Computed values

| Crystal | Case | Functional | Remark | Result |
|---|---|---|---|---|
| amorphous In-Zn oxide (In:Zn = 5:1) | O vacancy with one H 2.3 Å away (charge 0; as H on metal; the missing O was bonded to 3 In; the metals nearest to the vacant site are In at 1.9 Å, In at 2.1 Å, In at 2.2 Å, In at 2.9 Å and In at 3.3 Å) | r²SCAN | not checked against measurements; a learned potential made the glass; it may ionize in a larger cell; this form is never the stable one in HSE06 | standard deviation of the whole ESR pattern from In, Ga and H hyperfine splittings 170.1 mT; standard deviation of the whole ESR pattern from In, Ga and H hyperfine splittings (without the nucleus that adds most) 115.2 mT; participation ratio of the spin (as a share of a cell of about 170 atoms) 0.075 |
| a-Ga-Zn-O (cation ratio Ga:Zn = 1:5) | O vacancy holding one H (charge 0; as H on metal; the missing O was bonded to 1 Ga and 2 Zn; nearest metals Ga at 1.8 Å, Zn at 1.9 Å, Zn at 1.9 Å, Zn at 3.2 Å and Zn at 3.3 Å) | LAK on r2SCAN geometries | not checked against measurements; a learned potential made the glass; it may ionize in a larger cell; this form is never the stable one in HSE06 | standard deviation of the whole ESR pattern from In, Ga and H hyperfine splittings 144.9 mT; standard deviation of the whole ESR pattern from In, Ga and H hyperfine splittings (without the nucleus that adds most) 3.0 mT; participation ratio of the spin (as a share of a cell of about 150 atoms) 0.030 |
| amorphous In-Ga-Zn-O (In:Ga:Zn = 4:2:3) | O vacancy holding one H (charge 0; as H on metal; the missing O was bonded to 3 In and 1 Zn; nearest metals In at 1.9 Å, In at 2.4 Å, Zn at 2.5 Å, In at 2.6 Å and Zn at 3.6 Å) | HSE06 on r2SCAN geometries | not checked against measurements; a learned potential made the glass; it may ionize in a larger cell; this form is never the stable one in HSE06 | standard deviation of the whole ESR pattern from In, Ga and H hyperfine splittings 706.0 mT; standard deviation of the whole ESR pattern from In, Ga and H hyperfine splittings (without the nucleus that adds most) 23.3 mT; participation ratio of the spin (as a share of a cell of about 170 atoms) 0.022 |
| amorphous In-Ga-Zn oxide (In:Ga:Zn = 3:2:1) | O vacancy holding one H (charge 0; as H on metal; the missing O was bonded to 2 In, 1 Ga and 1 Zn; nearest metals Zn at 1.9 Å, Ga at 2.0 Å, In at 2.5 Å, In at 3.0 Å and In at 3.6 Å) | HSE06 on r2SCAN geometries | not checked against measurements; a learned potential made the glass; it may ionize in a larger cell; this form is never the stable one in HSE06 | standard deviation of the whole ESR pattern from In, Ga and H hyperfine splittings 132.1 mT; standard deviation of the whole ESR pattern from In, Ga and H hyperfine splittings (without the nucleus that adds most) 78.8 mT; participation ratio of the spin (as a share of a cell of about 170 atoms) 0.028 |
| amorphous In-Zn oxide (In:Zn = 1:2) | O vacancy with one H 2.0 Å away (charge 0; as H on metal; the missing O was bonded to 2 In and 2 Zn; the metals nearest to the vacant site are Zn at 1.9 Å, In at 2.0 Å, In at 2.2 Å, Zn at 3.0 Å and Zn at 3.3 Å) | LAK on r2SCAN geometries | not checked against measurements; a learned potential made the glass; it may ionize in a larger cell; this form is never the stable one in HSE06 | standard deviation of the whole ESR pattern from In, Ga and H hyperfine splittings 159.1 mT; standard deviation of the whole ESR pattern from In, Ga and H hyperfine splittings (without the nucleus that adds most) 53.9 mT; participation ratio of the spin (as a share of a cell of about 160 atoms) 0.090 |
| amorphous Ga-Zn oxide (Ga:Zn = 1:2) | O vacancy holding one H (charge 0; as H on metal; the missing O was bonded to 1 Ga and 3 Zn; nearest metals Zn at 1.7 Å, Zn at 2.0 Å, Zn at 2.1 Å, Ga at 2.2 Å and Zn at 3.3 Å) | r²SCAN | not checked against measurements; a learned potential made the glass; this form is never the stable one in HSE06 | standard deviation of the whole ESR pattern from In, Ga and H hyperfine splittings 23.6 mT; standard deviation of the whole ESR pattern from In, Ga and H hyperfine splittings (without the nucleus that adds most) 2.7 mT; participation ratio of the spin (as a share of a cell of about 160 atoms) 0.077 |
| amorphous Ga-Zn oxide (Ga:Zn = 1:1) | O vacancy holding one H (charge 0; as H on metal; the missing O was bonded to 1 Ga and 2 Zn; nearest metals Ga at 1.7 Å, Zn at 2.0 Å, Zn at 2.1 Å, Ga at 2.9 Å and Zn at 3.3 Å) | r²SCAN | not checked against measurements; a learned potential made the glass; it may ionize in a larger cell; this form is never the stable one in HSE06 | standard deviation of the whole ESR pattern from In, Ga and H hyperfine splittings 7.2 mT; standard deviation of the whole ESR pattern from In, Ga and H hyperfine splittings (without the nucleus that adds most) 5.6 mT; participation ratio of the spin (as a share of a cell of about 160 atoms) 0.043 |
| Ga<sub>2</sub>O<sub>3</sub> with an amorphous structure | O vacancy holding one H (charge 0; as H on metal; the missing O was bonded to 3 Ga; nearest metals Ga at 1.5 Å, Ga at 1.7 Å, Ga at 2.7 Å, Ga at 2.8 Å and Ga at 3.4 Å) | HSE06 on r2SCAN geometries | not checked against measurements; a learned potential made the glass; this form is never the stable one in HSE06 | standard deviation of the whole ESR pattern from In, Ga and H hyperfine splittings 100.4 mT; standard deviation of the whole ESR pattern from In, Ga and H hyperfine splittings (without the nucleus that adds most) 9.1 mT; participation ratio of the spin (as a share of a cell of about 180 atoms) 0.030 |
| amorphous In-Ga-Zn-O (In:Ga:Zn = 1:1:4) | O vacancy holding one H (charge 0; with one electron trapped on metals) | HSE06 on r2SCAN geometries | not checked against measurements; a learned potential made the glass; such forms are almost never the stable ones; most sites may ionize in a larger cell; some sites have a separate and much higher structure than the next lower charge's | standard deviation of the whole ESR pattern from In, Ga and H hyperfine splittings (mean over 11 sites) 234.8 mT; standard deviation of the whole ESR pattern from In, Ga and H hyperfine splittings (lowest of 11 sites) 5.7 mT; standard deviation of the whole ESR pattern from In, Ga and H hyperfine splittings (highest of 11 sites) 748.6 mT; scatter (1σ) of the standard deviation of the whole ESR pattern from In, Ga and H hyperfine splittings (over 11 sites) 272.0 mT |
| a-InGaZnO<sub>4</sub> (low density, 5.24 g/cc) | O vacancy holding one H (charge 0; as H on metal; the missing O was bonded to 2 In and 1 Ga; nearest metals Ga at 2.0 Å, In at 2.3 Å, In at 2.9 Å, Ga at 3.0 Å and In at 3.5 Å) | HSE06 on r2SCAN geometries | not checked against measurements; a learned potential made the glass; it may ionize in a larger cell; this form is never the stable one in HSE06 | standard deviation of the whole ESR pattern from In, Ga and H hyperfine splittings 521.6 mT; standard deviation of the whole ESR pattern from In, Ga and H hyperfine splittings (without the nucleus that adds most) 41.7 mT; participation ratio of the spin (as a share of a cell of about 170 atoms) 0.030 |
| amorphous In-Ga-Zn oxide (In:Ga:Zn = 5:1:3) | O vacancy with one H 2.3 Å away (charge 0; as H on metal; the missing O was bonded to 3 In and 1 Zn; the metals nearest to the vacant site are In at 1.9 Å, In at 2.0 Å, In at 2.7 Å, Zn at 2.7 Å and In at 3.4 Å) | LAK on r2SCAN geometries | not checked against measurements; a learned potential made the glass; the structure isn't a minimum in HSE06; this form is never the stable one in HSE06 | standard deviation of the whole ESR pattern from In, Ga and H hyperfine splittings 196.9 mT; standard deviation of the whole ESR pattern from In, Ga and H hyperfine splittings (without the nucleus that adds most) 121.4 mT; participation ratio of the spin (as a share of a cell of about 170 atoms) 0.057 |